Computed values

Formula, Space group, Theory, Result, measured
Be₂RuPt, P4/mmm, PET-OMAD-S (machine-learned potential), elastic constant C44 102.0 GPa; Poisson's ratio (Hill average) 0.302; longitudinal speed of sound in a polycrystal 5.362 km/s; transverse speed of sound in a polycrystal 2.853 km/s; elastic Debye temperature 429.4 K, -
copper (Cu), -, PBE, elastic constant C44 78.63 GPa; Poisson's ratio (Hill average) 0.338; longitudinal speed of sound in a polycrystal 4.845 km/s; transverse speed of sound in a polycrystal 2.398 km/s; elastic Debye temperature 350.0 K, "C44 = 75 GPa (cubic, single crystal, 298 K), Poisson's ratio = 0.34 (isotropic), longitudinal speed of sound = 4.76 km/s (293 K, ultrasonic), transverse speed of sound = 2325 m/s (293 K), Debye temperature = 343 K (calorimetric, low temperature)"
Mg₂CdZnSe₄, R3̄m, MACE-MPA-0 (machine-learned potential), elastic constant C44 26.60 GPa; Poisson's ratio (Hill average) 0.311; longitudinal speed of sound in a polycrystal 4.339 km/s; transverse speed of sound in a polycrystal 2.271 km/s; elastic Debye temperature 273.3 K, -
BaCaC₂O₆, R3̄m, MACE-MPA-0 (machine-learned potential), elastic constant C44 10.57 GPa; Poisson's ratio (Hill average) 0.338; longitudinal speed of sound in a polycrystal 4.952 km/s; transverse speed of sound in a polycrystal 2.451 km/s; elastic Debye temperature 334.6 K, -
ordered CoGe₀.₁₂₅Si₀.₈₇₅, R3, MACE-MPA-0 (machine-learned potential), elastic constant C44 122.6 GPa, -
AlBa₂NbO₆, P4/mmm, MACE-MPA-0 (machine-learned potential), elastic constant C44 107.4 GPa, -
HgPSe2, R-3m, PET-OMat-S (machine-learned potential), elastic constant C44 8.88 GPa; Poisson's ratio (Hill average) 0.391; longitudinal speed of sound in a polycrystal 3.233 km/s; transverse speed of sound in a polycrystal 1.367 km/s; elastic Debye temperature 163.8 K, -
hexagonal tungsten disilicide, P6₂22, PBEsol, elastic constant C44 144.9 GPa, -